Simulation summary

a free-standing (111) film of 5 cation layers cut from polar orthorhombic (Pca21) HfO2, polar axis c, with 4 × (O replaced by 2 F) on each face per 45 Å² cell by r2SCAN+rVV10 (remark: not checked against measurements; includes the effect of the field from its faces' net charge) => half the slab's total excess 2D stress along the 7.11 Å lattice vector (tensile positive) 0.46 N/m, half the slab's total excess 2D stress perpendicular to the 7.11 Å lattice vector (tensile positive) -0.14 N/m, absolute excess shear stress per surface along the 7.11 Å lattice vector 0.22 N/m